| compound | symmetry | theory | result |
|---|---|---|---|
| Ag6Au2Fe | C2/m, #12 | DFT-PBEsol | mean Fe-site bond distance (CN = 12) 2.815 Å |
| Zn2WTi5 | I4/mmm, #139 | r²SCAN+SOC | average volume per atom 16 Å³/atom |
| Ni7Co2Mn3 | Pmmm, #47 | DFT (LDA) | density of states N(E) averaged over approximately EF ± 0.4 eV 1.371 states/eV per atom; near-EF spin polarization 19.66 %; maximum spin magnetic moment on a single atom 2.593 μB |
| ordered In0.2Al0.8P0.4As0.6 | Imm2, #44 | PET-MAD-S 1.6 (machine-learned potential) | elastic Debye temperature θD 380.4 K |